Calculated properties

Q: What does PBEsol give for an adsorbed Mn monomer on Ag(111) stretched biaxially by 3% (remark: the same calculation in r2SCAN+rVV10 missed its lab check on metal adatoms)?
A: The energy of adsorption from the free atom (negative for stable adsorption) is -2.293 eV.

Q: What does HISS give for oxygen vacancy in amorphous Ga–Sn–O (Ga:Sn = 1:1) (averaged over sites) (remark: a learned potential made the glass; leaves out levels buried in the valence band, so may be too shallow; some of its traps are shallow in r2SCAN, and may ionise in a larger cell)?
A: The occupied defect-state KS energy minus CBM energy, charge 0 is -2.30 eV.

Task: estimate the LC-ωPBE-D3(BJ)/SMD//B3LYP-D4 result for hydrolytic cleavage of the germanium–silicon bond of the SiGe model compound GeH(OH)2-SiH3 facilitated by aqueous H3PO4 (direct reaction in 1 M etchant without forming an adduct, 3 extra explicit solvent waters) (remark: this method missed its lab check; ωB97M-V's barriers for Ge and SiGe are far above those from measured etch rates).
Answer: overall free-energy barrier ΔG‡ (25 °C, largest climb from the reactants or any earlier minimum) 170.5 kJ/mol and base-10 logarithm of the per-bond Eyring rate in s⁻¹ at 25 °C and an etchant concentration of 1 mol L⁻¹ -17.1

Task: estimate the optB86b-vdW on r2SCAN geometries result for the Ir(Si) defect in Ni2Si (Pnma) (remark: not checked against measurements).
Answer: Ir impurity formation energy, referenced to bulk Ir and bulk Si 2.52 eV

Task: estimate the LAK on r2SCAN geometries result for an O atom (bonded to 3 In and 1 Zn; 3.29 Å from the defect) at two interstitial H from a split H2 (charge 0; as one H on metal and a hydroxyl; the metals nearest to either H are Zn at 1.6 Å, Zn at 1.9 Å, Ga at 2.3 Å, Zn at 2.5 Å and In at 2.7 Å) in amorphous In-Ga-Zn oxide (In:Ga:Zn = 3:1:2) (remark: such values missed their lab check; a learned potential made the glass; includes a lasting rearrangement of the glass).
Answer: C_Q(¹⁷O) -1.35 MHz

Q: What does ωB97M-V/C-PCM//B3LYP-D4 give for the aqueous oxidation of the Si-Si bond of SiH(NH2)2-SiH3 (a cluster model of silicon-rich nitride) by HO2⁻ (1 M etchant, 3 extra explicit solvent waters, competing path to the lowest found, oxidation in multiple steps) (remark: this method missed its lab check)?
A: The overall free-energy barrier ΔG‡ (25 °C, largest climb from the reactants or any earlier minimum) is 52.5 kJ/mol.

Task: estimate the r2SCAN-D4/SMD//B3LYP-D4 result for aq. H2O2 oxidation of Zn(OH)(H2O)2-SeH (Zn-Se bond, ZnSe cluster model) (1 M etchant, 3 extra explicit solvent waters, competing path to the lowest found, oxidation in multiple steps) (remark: this method missed its lab check; rough, as a constrained structure stands in for a saddle; the metal has fewer neighbors than in many solids, so may react far more easily than its film; the metal may hold too few waters; ωB97M-V's barriers on metals are below measured ones).
Answer: overall free-energy barrier ΔG‡ (25 °C, largest climb from the reactants or any earlier minimum) 61.5 kJ/mol

Q: What does r2SCAN + one-dimensional multiphonon theory with HSE06 coupling give for the Mg(Ge) defect in α-quartz GeO2 (P3121) (spin magnetic moments of 0 and 1 μB in charge states 0 and -1, respectively, metastable in charge state -1) (remark: it has rearranged away from the named sites; one vibration describes it poorly; other routes probably dominate; such values missed their lab check badly, and real capture can be far faster)?
A: The direct non-radiative multiphonon capture cross-section for holes at 300 K, defect initially in charge state -1 is 6.7e-23 cm².

Task: estimate the HSE06 result for Au on Si's site in 3C-SiC (F-43m) (3C polytype, charge +1, spin 1, about C1 symmetry, nucleus: C with 3 Si at 1.86 to 1.90 Å and 1 Au at 2.10 Å, 3.46 Å from the atom with the most spin) (remark: the ground state is unsure).
Answer: ¹³C Fermi contact term a 12.6 MHz, b(¹³C) (where A∥ = a + 2b) 12.9 MHz, Voronoi atomic spin population ρ 0.293 electrons, s contribution to the site's PAW-sphere spin magnetisation 0.009 electrons and p-projected spin magnetization within the atom's PAW sphere 0.156 electrons

Task: estimate the HSE06 result for a Si vacancy near the interface between SiO2 and relaxed Si0.5Ge0.5(001) (in the Si0.5Ge0.5, 8.9 Å away from interface 2, site bonded to 2 germanium and 2 silicon atoms) (remark: one site in one model; this method missed its lab check).
Answer: isotropic 29Si hyperfine parameter at the most spin-polarized atom in charge state -3 -411.8 MHz

Q: What does B3LYP-D4/C-PCM give for the second transition state in the aqueous cleavage of the Si-O bond of Si(CH3)F2-OSiH3 (a low-k organosilicate cluster model) by H3PO4 (3 further explicit waters, etchant at 1 mol/L, associative path; at this point: H transfer)?
A: The interatomic distance r(Si-O) for the bond to the departing group is 1.856 Å and the magnitude of the imaginary vibrational frequency is 442 cm⁻¹.

Q: What does r2SCAN+rVV10 give for the Co(i) defect in α-As2Te3 (C2/m) (remark: this charge state isn't settled)?
A: The QTAIM charge of the Co atom with the defect in the +3 charge state is 0.25 e, the QTAIM charge of the Co atom with the defect in the +2 charge state is 0.35 e, the QTAIM charge of the Co atom with the defect in the 0 charge state is 0.18 e and the QTAIM charge of the Co atom with the defect in the -1 charge state is 0.04 e.

Q: What does HISS give for a Ge dangling bond (backed by three Ge) near the interface of Al2O3 on Ge(001) (0.7 Å into the Ge from interface 1, the upper (001) face of Ge against Al2O3, total charge 0, reaction: Ge-H + H2O → Ge-OH + H2) (remark: one path at one site in one model; an end point may not be fully relaxed; not checked against measurements)?
A: The final-state energy relative to the isolated neutral passivated site and gas-phase H2O is 0.69 eV.

Q: What does r2SCAN give for (Ba, Nb) co-doped monoclinic HfO2 (P21/c) with 6.25% Ba and 12.5% Nb on the cation sites (cell and ions relaxed to zero stress, single Hf26Nb4Ba2O64 SQS cell) (remark: not checked against measurements)?
A: The minimum pseudocubic lattice parameter is 5.177 Å, the intermediate pseudocubic lattice constant is 5.195 Å and the longest edge of the pseudocubic cell is 5.338 Å.

Q: What does r2SCAN+rVV10 give for the band of the rock of CH3 bonded to Si (mixed with the antisymmetric Si-C stretch of CH3 bonded to Si; the 2nd highest in wavenumber of 3 such; 2 modes per cell) at the reacting site after the step S-H* + SiMe3(NMe2) → S-SiMe3* + HNMe2 on zinc-blende ZnS(110) slab bearing two intact H2S, one SH and one H for every three surface Zn atoms (A_cell = 1.2 nm²) (remark: the product may have lower forms)?
A: The contribution of the assigned motion to the band is 54 %.

Task: estimate the r2SCAN+rVV10 result for the band of the O-H stretch of OH bonded to Si (one mode per cell) at the reacting site before the step O-MoOCl3* + H2O → O-MoOCl2(OH)* + HCl (earlier: MoOCl4 binds at O-H and loses Cl as HCl) on SiO2(101) (α-cristobalite, 4.9 single silanols/nm²) (A_cell = 1.6 nm²).
Answer: mean bond length ⟨r⟩ of the stretching bonds 0.962 Å and longitudinal Cartesian force constant between the bonded atoms 49.7 eV/Å²

Task: estimate the r2SCAN result for Ni in bcc Mo (at the Σ13 (510)[001] STGB) (interstitial, 1.32 solute atoms/nm²).
Answer: closest Ni-Mo approach 2.44 Å, net atomic charge of the Ni solute from Bader analysis -0.89 e and expansion normal to the boundary relative to the clean boundary 0.11 Å

Q: What does rev-vdW-DF2 give for the transition state for Cl diffusion into Al-terminated Al3Ta(110) (1.4 Cl/nm², most stable surface site ↔ most stable subsurface site at 2.15–5 Å depth) (remark: the saddle leads to a state with a displaced host atom)?
A: The vertical offset of Cl above the highest atoms of the clean substrate is -3.08 Å, the nearest-neighbor Cl–Al distance is 2.26 Å, the nearest-neighbor Cl–Ta distance is 2.34 Å and the Cl Bader charge is -1.29 e.

Q: What does HSE06 on r2SCAN geometries give for an O atom (bonded to 2 Ga and 2 Zn; 3.16 Å from the defect) at an O vacancy holding one H (charge +1; as H on metal; the missing O was bonded to 3 Ga; nearest metals Ga at 1.7 Å, Ga at 2.1 Å, Ga at 3.0 Å, Ga at 3.0 Å and Zn at 3.1 Å) in amorphous ternary oxide containing gallium and zinc in a mole ratio of 2 to 1 (remark: such values missed their lab check; a learned potential made the glass)?
A: The C_Q(¹⁷O) is 3.33 MHz.

Q: What does r2SCAN+rVV10//rev-vdW-DF2 give for the reaction Ru(tmm)(CO)3(g) + 4 O3(g) → Ru(s) + 5 CO2(g) + 2 CO(g) + 3 H2O(g) (tmm: trimethylenemethane) (remark: this method missed its lab check, putting depositions too far uphill)?
A: The ΔE_elec of reaction is -30.81 eV, the ΔG_rxn (200 °C, each gas at 1 bar) is -33.99 eV, the ΔG_rxn (300 °C, each gas at 1 bar) is -34.67 eV and the ΔG_rxn (400 °C, each gas at 1 bar) is -35.34 eV.

Q: What does harmonic transition-state theory on RPBE//rev-vdW-DF2 give for the reaction MoO2Br2* → MoOBr2* + O* on Si-terminated tetragonal MoSi2(112) precovered with 19.4 Mo per nm² (1.24 nm² cell) (remark: the barrier may be far too high, as the path may not begin at the reactant's lowest pose; may be too fast, as any rise to the separated fragments isn't counted)?
A: The log10 of the reaction probability per incident gas molecule at 300 °C is 0.0.

Task: estimate the transition-state theory on RPBE with PBEsol's prefactor result for an Ir monomer at a close-packed step on V(110) (remark: the same calculation in r2SCAN+rVV10 missed its lab check on barriers; the prefactor is assumed, and may be tenfold off).
Answer: step-edge exchange rate per path for adatom descent at 25 °C 280000 s⁻¹, step-edge exchange rate per path for adatom descent at 100 °C 6.1e+06 s⁻¹, step-edge exchange rate per path for adatom descent at 250 °C 2.1e+08 s⁻¹ and step-edge exchange rate per path for adatom descent at 400 °C 1.5e+09 s⁻¹

Q: What does r2SCAN give for Zn_Ni substitutional defect in amorphous Ni55W45 (averaged over sites) (remark: not checked against measurements; a learned potential made the glass; only 1 site gave a value; sites were chosen for an easy hop of the host's atom)?
A: The E_bind to an adjacent Ni vacancy (> 0 for attraction) is -0.32 eV.

Q: What does r2SCAN+rVV10 give for an unsupported (001) nanosheet comprising 6 cationic layers of m-Hf0.5Zr0.5O2 (P21/c) (layer-ordered Hf/Zr, (2×1) surface cell, no adsorbates, 1 Ba on Hf sites with 1 O vacancy per 53 Å² cell, dopants one cation layer below the surface on the face with the lower pre-doping vacuum level) (remark: not checked against measurements; the k-mesh can miss a band edge)?
A: The surface ionization energy, face with the higher undoped-film vacuum level is 8.11 eV, the surface ionization energy, face with the lower undoped-film vacuum level is 7.28 eV, the electron affinity at the face with the higher vacuum level before doping is 3.81 eV, the E_A at the face with the lower vacuum level prior to doping is 2.99 eV and the calculated E_g (counting any surface states) is 4.30 eV.

Q: What does PBEsol give for adsorbed Cl* on the (111) facet of Al (Fm-3m) (step-bound Cl* with 2 Al of the edge row in its first shell, 1 Cl* per 8.5 Å of close-packed B step (triangular microfacet), unreconstructed vicinal (332), 13.1 Å terraces) (remark: converged only to about 0.04 eV)?
A: The work-function shift Δφ with respect to the clean surface is 0.10 eV.

Task: estimate the r2SCAN+rVV10 on rescaled r2SCAN geometries result for N bound to the Ir vacancy in IrO2 (P42/mnm) (N in 1-fold O coordination, displaced host O, vacancy-formation cost included, N sourced from NH3 → H2 release, removed Ir to elemental Ir) (remark: not checked against measurements).
Answer: E_sol (no ZPE) 6.13 eV and solution energy with zero-point vibrational energy (ZPVE) evaluated at the r2SCAN level 5.77 eV

Q: What does r2SCAN give for W (bcc) sigma-5 (210)[001] symmetric tilt boundary containing Ta (preferred segregation site, areal solute density 1/0.90 nm⁻²)?
A: The minimum Ta-W distance from the solute is 2.78 Å, the q_Bader of the Ta solute is 0.89 e and the Voronoi volume V_V of solute Ta is 19.0 Å^3.

Q: What does RPBE give for substitutional Mo on the Co site at the coincidence-site interface of Si-terminated CoSi2(111) and β-Si3N4(0001) (0.49 nm² of interface per solute atom, surface cell ratio 4:1, relative rotation 0°, residual Si3N4 strain -1.2% / -1.2%) (remark: not checked against measurements; an idealized interface, with no sites tried inside the Si3N4; depends on the coverage, as the cell is narrow)?
A: The segregation energy from its most stable form, off the lattice sites beside an empty Co site, in bulk CoSi2 (negative if bound) (most stable site) is -1.08 eV.

Q: What does HSE06 give for a B_Si substitution at a Si dangling bond backed by two C and one N, near the interface of nitridated SiO2 on 4H-SiC(11-20) (0.7 Å on the 4H-SiC side of interface 1) (remark: one site in one model; one charge is only metastable; this method missed its lab check)?
A: The 0/-1 CTL referenced to the 4H-SiC VBM is 3.44 eV and the -1/-2 CTL referenced to the 4H-SiC VBM is 3.87 eV.

Q: What does r2SCAN give for a Zn atom (bonded to 4 O; 3.92 Å from the defect) at interstitial H (charge -1; as H on metal; nearest metals Zn at 1.6 Å, Zn at 1.7 Å, Zn at 2.9 Å, Zn at 3.1 Å and Ga at 3.2 Å) in amorphous ternary oxide containing gallium and zinc in a mole ratio of 1 to 2 (remark: not checked against measurements; a learned potential made the glass; usually not the lowest form at this charge; without the cell's charged background, about 0.2 eV higher per unit of positive charge; with the core hole its sign may differ)?
A: The Zn 1s BE shift (initial state only) vs. mean Zn BE of the defect-free film is -0.34 eV and the initial-state ΔBE(Zn 1s) vs. the same atom without the defect is -0.30 eV.

Task: estimate the r2SCAN+rVV10 result for a C atom (bonded to O and 2 C) of intact adsorbed acetylacetone (enol) on clean β-Ga2O3(010) surface (adsorption density 0.73 nm⁻²) (remark: the surface is metastable, as it has a lower form; at best metastable, as a reacted form is lower; a bond of the surface opens).
Answer: internuclear distance of the carbon-oxygen bond 1.27 Å, minimum C–C bond length 1.42 Å, maximum C–C bond length 1.49 Å and z coordinate relative to the highest non-hydrogen atom of the slab without adsorbate 2.0 Å

Task: estimate the PBEsol result for the band of the twist of CH2 bonded to C and N (mixed with the rock of CH3 bonded to C; wag of CH2 bonded to C and N; 6 modes per cell) at the reacting site after the step Si-H* + Hf(NEt2)4 → Si-Hf(NEt2)3* + HNEt2 on H–Si(100)(2×1) with one Si–H bond per dimer atom (A_cell = 1.2 nm²) (remark: the product may have lower forms).
Answer: harmonic vibrational frequency (intensity-weighted average) 1261 cm⁻¹